1. wurtzite GaN with 12.5% Sc on the cation sublattice, stress-free, one quasi-random Ga42Sc6N48 cell: r²SCAN (remark: not checked against measurements) c-axis longitudinal speed of sound under open-circuit conditions 7.71 km s⁻¹
2. wz-AlN:Be,Sn with 4.17% Be and 4.17% Sn as percentages of all cation sites, stress-free, one quasi-random Al44Be2Sn2N48 cell: HSE06 c-axis longitudinal speed of sound under open-circuit conditions 10.68 km s⁻¹
3. P-doped wurtzite Al0.67Sc0.33N (8.33% anion substitution), stress-free, one quasi-random Al32Sc16P4N44 cell: r²SCAN c-axis longitudinal speed of sound under open-circuit conditions 8.99 km s⁻¹
4. wurtzite AlN with B on 4.17% of the cation sites, (0001) film at +3% biaxial strain, one quasi-random Al46B2N48 cell: r2SCAN+rVV10 (remark: not checked against measurements) c-axis longitudinal speed of sound under open-circuit conditions 10.56 km s⁻¹
5. wz-GaN:Ca,Zr with 8.33% Ca and 8.33% Zr as percentages of all cation sites, (0001) film at -2% biaxial strain, one quasi-random Ga40Ca4Zr4N48 cell: LDA (remark: not checked against measurements) c-axis longitudinal speed of sound under open-circuit conditions 7.56 km s⁻¹
6. wz-AlN:B,Gd with 8.33% B and 8.33% Gd as percentages of all cation sites, stress-free, one quasi-random Al40B4Gd4N48 cell: r²SCAN c-axis longitudinal speed of sound under open-circuit conditions 9.48 km s⁻¹
7. wz-GaN:Zn,Hf with 16.7% Zn and 16.7% Hf as percentages of all cation sites, (0001) film at 0% biaxial strain, one quasi-random Ga32Zn8Hf8N48 cell: r2SCAN+rVV10 (remark: not checked against measurements) c-axis longitudinal speed of sound under open-circuit conditions 6.49 km s⁻¹
8. wurtzite ZnO with Na on 8.33% of the cation sites and In on 8.33% of the cation sites, stress-free, one quasi-random Zn40Na4In4O48 cell: r²SCAN (remark: not checked against measurements) c-axis longitudinal speed of sound under open-circuit conditions 5.93 km s⁻¹